DFT results

| Crystal | Symmetry | Theory | Remark | Electronic thermal conductivity from the Wiedemann–Franz law at room temperature [W/(m K)] | K/μ | Longitudinal sound velocity [km s⁻¹] | Shear wave velocity [km s⁻¹] | Mean sound velocity v_m [km s⁻¹] | Θ_D [K] | Theoretical minimum κ_L [W/(m K)] |
|---|---|---|---|---|---|---|---|---|---|---|
| L12 YAl3 | Pm-3m | DFT (r2SCAN) | metallic, and in good metals electrons carry most of the heat | 91 | 1.17 | 6.91 | 4.37 | 4.81 | 535 | 1.2 |
| Co3Al3Si4 | Im-3m | DFT (r2SCAN) | metallic, and in good metals electrons carry most of the heat | 24 | 2.63 | 7.15 | 3.59 | 4.03 | 510 | 1.4 |